First-principles data

We ran RPBE//rev-vdW-DF2 on the reaction H2* → 2 H* on Mo(321) precovered with 10.8 O per nm² (1.11 nm² cell) and found that its ETS − E(separately adsorbed products) is 1.20 eV, its transition-state energy relative to the gas-phase reactant is 0.06 eV and its transition-state energy relative to that on the clean surface, both referenced to the gas phase is 0.31 eV.